Simulation summary

Formula & System & Functional & Remark & Surface-normal component of the infrared intensity per cell [km/mol] \\
\hline
(101) surface of α-cristobalite SiO$_{2}$ with 4.9 Q³ silanols/nm² & band of the skeletal bend at C bonded to Mo and O (mixed with the skeletal bend at Mo bonded to five C and O; the highest in wavenumber of 4 such; one mode per cell) at the reacting site after the step Mo(CO)6 → Mo(CO)5* + CO, 1.6 nm² cell & rev-vdW-DF2 & not checked against measurements; the product may have lower forms & 7.4 \\